Computed values

amorphous In-Ga-Zn-O (In:Ga:Zn = 4:2:3), In atom (bonded to 6 O; 3.45 Å from the defect) at interstitial H (charge -1; as H on metal; nearest metals Zn at 1.6 Å, In at 1.9 Å, In at 2.4 Å, In at 3.1 Å and In at 3.2 Å) | r2SCAN (remark: such values missed their lab check, which had only other elements; a learned potential made the glass; usually not the lowest form at this charge; includes a lasting rearrangement of the glass) | indium-115 quadrupolar coupling C_Q -127 MHz | electric field gradient asymmetry parameter 0.56
tetragonal Pt5CdP (space group #123), cell and coordinates from the r²SCAN meta-GGA | r2SCAN + Boltzmann transport with a constant relaxation time (remark: this method missed its lab check on Hall coefficients for a constant mean free path; a component's sign depends on the scattering that is assumed) | ordinary Hall effect (OHE) coefficient in a weak a-axis magnetic field at 295 K (negative for electrons) 3.31 ×10⁻¹⁰ m³/C | normal Hall coefficient at 295 K in a weak magnetic field parallel to c (negative for n-type conduction) -0.165 ×10⁻¹⁰ m³/C | ordinary ⟨R_H⟩ (295 K, B → 0, orientation average) 2.15 ×10⁻¹⁰ m³/C
one N atom replacing one O atom in amorphous In-Ga-Zn oxide (In:Ga:Zn atomic ratio 2:1:2), original O-site coordination: 1 Zn + 2 In at 1.97, 2.04 and 2.09 Å, respectively | r2SCAN (remark: a learned potential made the glass; not checked against measurements, and a related check on crystals missed; a single hole may be bound too weakly; one site in one model; in a larger cell the conduction band may take its electrons) | effective U parameter (correlation energy) 0.74 eV
gas-phase reaction TeHEt → Te + C2H6 | r2SCAN-D4//PBE0-D3(BJ) (remark: not checked against measurements; the products need a change of spin) | enthalpy of activation, ΔH‡, at T = 298 K for one step 154.3 kJ mol⁻¹
bare (111)-oriented Cu, band of the symmetric Hf-Cl stretch of Cl bonded to Hf (one mode per cell) at the reacting site after the step HfCl4 → HfCl3* + Cl*, A_cell = 0.9 nm² | r2SCAN+rVV10 (remark: not checked against measurements; the product may have lower forms) | infrared band strength per cell for out-of-plane polarisation 11 km/mol
cubic ruthenium monoaluminide (space group #221), isolated 0.75 nm thick (100) slab, 5 atomic layers thick, Al-terminated top and bottom, top side covered with 5.6 ordered H adatoms per nm² | RPBE on rescaled r2SCAN geometries (remark: this method missed its lab check on elements' work functions) | average work function of the top and bottom surfaces 4.17 eV
aqueous Y-O scission with the HF/H3O⁺ pair as the etchant (Y(OH)2(H2O)-OY(OH)2(H2O) cluster for Y2O3), 3 more waters included explicitly, 1 mol dm⁻³ etchant with its components already associated, metal first takes up the new ligand | ωB97M-V/SMD//B3LYP-D4 (remark: this method missed its lab check; rough, as its top isn't a saddle; the metal has fewer neighbors than in many solids, so may react far more easily than its film; the metal may hold too few waters; ωB97M-V's barriers on metals are below measured ones; forms with a further bridge, which can be much lower, were left out) | gas-phase electronic contribution to the activation free energy at 25 °C 77.9 kJ mol⁻¹ | continuum solvation contribution to the Gibbs energy of activation at 25 °C -44.6 kJ mol⁻¹ | ΔZPVE term in ΔG‡ (25 °C) 1.1 kJ mol⁻¹ | ΔH‡_thermal (25 °C, excl. ZPE) -3.4 kJ mol⁻¹ | -TΔS term in the Gibbs free energy barrier at 25 °C 8.0 kJ mol⁻¹
amorphous Ga2O3, O atom (neighbours Ga at 1.81 Å (which has 5 O), Ga at 1.84 Å (4 O), Ga at 1.88 Å (5 O)), melt-quench model no. 1, without defects, 1 eV smearing, energy calibration from the experimental ZnO peak position | r2SCAN with a full core hole (remark: such values missed their lab check; a learned potential made the glass) | onset energy of the oxygen K-edge NEXAFS spectrum at the 0.25 Mb level 533.45 eV | O K-edge XAS centroid (528–548 eV) 538.96 eV | E_peak (O K-edge XAS, peak 1 of 2) 535.2 eV | O K-edge XAS peak position (peak 2 of 2) 537.7 eV
amorphous In-Zn-O with In:Zn = 1:3, H atom (neighbours Zn at 1.73 Å (which has 4 O), Zn at 2.13 Å (5 O); nearest O at 2.12 and 2.66 Å) with the most spin in its sphere at interstitial H (charge 0; as H on metal; nearest metals Zn at 1.7 Å, Zn at 2.1 Å, Zn at 2.8 Å, Zn at 3.0 Å and Zn at 3.1 Å) | HSE06 on r2SCAN geometries (remark: a learned potential made the glass; the structure isn't a minimum in HSE06; this form is never the stable one in HSE06) | isotropic hyperfine coupling a_iso(¹H) 972 MHz | ¹H A-tensor principal value (smallest by absolute value) 970 MHz | ¹H HFCC (intermediate-magnitude principal component) 972 MHz | strongest principal hyperfine coupling to the hydrogen-1 nucleus 974 MHz
*MoO2Cl2 → *MoOCl2 + *O on t-MoSi2(112) (tetragonal phase, Si-terminated) | rev-vdW-DF2 | transition-state Mo–O bond length for the bond being broken 2.59 Å | abs(ν_imag) at the TS, rigid slab 193 cm^-1 | net charge on the adsorbate at the saddle point (Bader partitioning) -3.10 e | zero-point energy correction to the forward activation energy -0.03 eV
amorphous In-Ga-Zn-O (In:Ga:Zn = 1:1:2), O atom (bonded to 1 In, 1 Ga and 1 Zn at 1.79 to 2.13 Å), quenched structure 2, no defects | LAK on r2SCAN geometries (remark: such values missed their lab check; a learned potential made the glass) | ¹⁷O quadrupole coupling constant (C_Q) 5.26 MHz
the reaction TaCl2* → TaCl* + Cl* on Al-terminated Al3Ta(110) | harmonic transition-state theory on optB88-vdW//rev-vdW-DF2 (remark: the same calculation in rev-vdW-DF2 missed its lab check on barriers) | log10 of the forward rate constant in s⁻¹ at 200 °C 5.5 | log10 of the forward rate constant in s⁻¹ at 300 °C 6.7 | log10 of the forward rate constant in s⁻¹ at 400 °C 7.5 | log10 of the reverse rate coefficient in s⁻¹ per surface site at 300 °C, for unit coverages of the reacting species 10.4
amorphous InGaZnO4, O atom (bonded to 1 In, 1 Ga and 2 Zn; 3.94 Å from the defect) at interstitial H (charge -1; as H on metal; nearest metals In at 1.8 Å, In at 2.0 Å, Ga at 2.7 Å, Zn at 2.7 Å and Zn at 3.0 Å) | LAK on r2SCAN geometries (remark: such values missed their lab check; a learned potential made the glass; usually not the lowest form at this charge; includes a lasting rearrangement of the glass; the sign means little, as η is near 1) | ¹⁷O quadrupole coupling constant (C_Q) -1.30 MHz
second intermediate in the aqueous oxidation of the Si-H bond of SiHF2-H by HO2⁻, 3 further explicit waters, etchant at 1 mol/L, multistep oxidation; at this point: adduct | B3LYP-D4/C-PCM | distance between the central Si and the leaving H 1.474 Å | new Si–O bond length 1.920 Å | angle between the newly formed bond and the leaving-group bond 86 degrees
near-surface diffusion of H deeper into Al/Sc-terminated Al3Sc(111), 9 H adatoms per cell (10.3 per nm²), the least tightly bound one going from its lowest-energy absorbed state up to 2.15 Å deep to the lowest-energy one 2.15–4.3 Å deep, the rest staying on the surface | BEEF-vdW on rescaled rev-vdW-DF2 geometries (remark: not checked against measurements) | overall ΔE‡ (no ZPE correction) 0.57 eV
Si–N bond rupture in the Si(OSiH3)(NH2)2-NHSiH3 cluster model of silicon oxynitride on acid hydrolysis by H3O⁺ in aqueous medium, plus 3 explicit H2O, etchant conc. 1 M, proceeding associatively | r2SCAN-D4/SMD//B3LYP-D4 (remark: this method missed its lab check) | Gibbs free energy of association of the separated reactants into the reactant complex at 25 °C -10.6 kJ mol⁻¹ | ΔG‡(TS1) vs. separated reactants (Si–O formation, 25 °C) 7.8 kJ mol⁻¹ | ΔG of the first intermediate (adduct) vs. separated reactants at 25 °C -16.8 kJ mol⁻¹ | ΔG of the second intermediate vs. separated reactants (adduct, 25 °C) -14.9 kJ mol⁻¹ | Int3 adduct free energy vs. free reactants (25 °C) -61.9 kJ mol⁻¹ | Gibbs free energy of TS4 (Si–O bond formation) relative to the separated reactants at 25 °C -24.5 kJ mol⁻¹